Computed values

We ran r²SCAN on ScGaAl2O6 (Pna21) and found that its density is 4.37 g/cm³, its energy above competing phases is 35 meV/atom and its cohesive energy is 6.22 eV/atom.
When BiSr₂O₄ (Pbam) is calculated with r²SCAN, the density is 6.57 g/cm³, the energy above competing phases is 41 meV/atom, the cohesive energy is 4.72 eV/atom and the states at Fermi level is 0.29 per eV per atom.
When NbIr2B2 (Imm2) is calculated with r²SCAN, the density is 14.31 g/cm³, the energy above competing phases is 81 meV/atom, the cohesive energy is 7.12 eV/atom and the states at Fermi level is 0.29 per eV per atom.
We ran r²SCAN+rVV10 on rocksalt NaH and found that its density is 1.46 g/cm³, its energy above competing phases is -298 meV/atom and its cohesive energy is 2.03 eV/atom. When it is measured, the density is 1.36 g/cm³ (298 K) and the cohesive energy is 91.7 kcal/mol (atomization energy per formula unit).
We ran r²SCAN+U on PuCu₂O₄ (I4₁/a) and found that its density is 9.17 g/cm³ and its energy above competing phases is 85 meV/atom.
When Hf₄Te₃Se₅ (P3m1) is calculated with r²SCAN, the density is 7.12 g/cm³ and the energy above competing phases is 9 meV/atom.
When MnAg3 (Imma) is calculated with r²SCAN, the density is 9.32 g/cm³, the energy above competing phases is 40 meV/atom, the cohesive energy is 2.93 eV/atom and the states at Fermi level is 0.32 per eV per atom.
We ran r²SCAN on Sr₆YAlB₆O₁₈ (R3̄) and found that its density is 4.25 g/cm³, its energy above competing phases is -20 meV/atom and its cohesive energy is 6.49 eV/atom.
We ran r²SCAN on Be₂TeSe (P4̄m2) and found that its density is 4.69 g/cm³, its energy above competing phases is 42 meV/atom and its cohesive energy is 3.76 eV/atom.
We ran r²SCAN on LuBO₃ (Cmcm) and found that its density is 7.43 g/cm³, its energy above competing phases is -40 meV/atom and its cohesive energy is 7.14 eV/atom. Experimentally, LuBO3 (phase not stated) has a density of 6.9 g/cm³.
We ran r²SCAN on Ti2Ta3Ge3 (P63/mcm) and found that its density is 11.07 g/cm³, its energy above competing phases is 31 meV/atom, its cohesive energy is 6.10 eV/atom and its states at Fermi level is 0.87 per eV per atom.
We ran r²SCAN+rVV10 on β-MnS (F4̄3m) and found that its density is 3.45 g/cm³, its energy above competing phases is -66 meV/atom and its cohesive energy is 4.37 eV/atom. As measured, MnS (F-43m) has a density of 3.3 g/cm³ (β). As measured, MnS (Fm-3m) has a cohesive energy of 773.7 kJ/mol, or 4.009 eV per atom (enthalpy of atomisation at 298 K).
We ran r²SCAN on C10H2F3 (Amm2) and found that its density is 2.09 g/cm³, its energy above competing phases is 101 meV/atom, its cohesive energy is 6.07 eV/atom and its states at Fermi level is 0.10 per eV per atom.
When Al₆Ca₅ (Cmmm) is calculated with r²SCAN+rVV10, the density is 2.12 g/cm³, the energy above competing phases is 48 meV/atom, the cohesive energy is 3.32 eV/atom and the states at Fermi level is 0.43 per eV per atom.
We ran r²SCAN on TiZrHf₂HgCaSr₂O₁₂ (P1) and found that its density is 7.11 g/cm³, its energy above competing phases is 53 meV/atom and its cohesive energy is 6.41 eV/atom.
When Tc₈Zr₃Mg (P3m1) is calculated with r²SCAN, the density is 8.92 g/cm³, the cohesive energy is 6.00 eV/atom and the states at Fermi level is 0.934 per eV per atom.
When MoZr₂C₃ (P6₃/mmc) is calculated with r²SCAN, the density is 7.12 g/cm³, the cohesive energy is 7.14 eV/atom and the states at Fermi level is 0.224 per eV per atom.
When Al₂CuNaTe₄ (I4̄) is calculated with r²SCAN, the density is 4.42 g/cm³, the energy above competing phases is 55 meV/atom and the cohesive energy is 3.23 eV/atom.
We ran r²SCAN on Ti₂BeO₅ (Cmcm) and found that its density is 3.73 g/cm³, its energy above competing phases is 165 meV/atom and its cohesive energy is 6.50 eV/atom.
We ran r²SCAN on Sc3TaN4 (Cmmm) and found that its density is 7.01 g/cm³, its energy above competing phases is 35 meV/atom, its cohesive energy is 6.90 eV/atom and its states at Fermi level is 0.21 per eV per atom.
When RhScSe (F4̄3m) is calculated with r²SCAN, the density is 6.81 g/cm³, the energy above competing phases is 213 meV/atom, the cohesive energy is 5.17 eV/atom and the states at Fermi level is 0.01 per eV per atom.
We ran r²SCAN on ScLaO₃ (P4₂mc) and found that its density is 5.78 g/cm³, its energy above competing phases is 31 meV/atom and its cohesive energy is 7.10 eV/atom. Experiment gives ScLaO3 (perovskite, Pnma) a density of 5.786 g/cm³ (from unit-cell volume).
When Y₆CaSbS₇ (F4̄3m) is calculated with r²SCAN, the density is 4.26 g/cm³, the energy above competing phases is 67 meV/atom, the cohesive energy is 5.52 eV/atom and the states at Fermi level is 0.23 per eV per atom.
We ran r²SCAN on CoIrSb6 (C2/m) and found that its density is 8.37 g/cm³, its energy above competing phases is 7 meV/atom and its cohesive energy is 3.66 eV/atom.